Computed values

| crystal | symmetry | case | theory | remark | residual resistivity of one spin channel alone (spin parallel to the starting moments) [μΩ cm] | residual resistivity of one spin channel alone (spin antiparallel to the starting moments) [μΩ cm] |
|---|---|---|---|---|---|---|
| dicobalt silicide | Pnma, No. 62 | random distribution of interstitial oxygen, 12.0 per 100 host sites, ferromagnetic initial configuration, static lattice, directionally averaged | LDA + Kubo-Greenwood on PBEsol geometries | not checked against measurements; may be somewhat high, as the method gives the perfect crystal a resistivity too; the host has few or slow carriers, so it may be off severalfold; any ferromagnetism of this host is weak, and may not be real | 320 | 390 |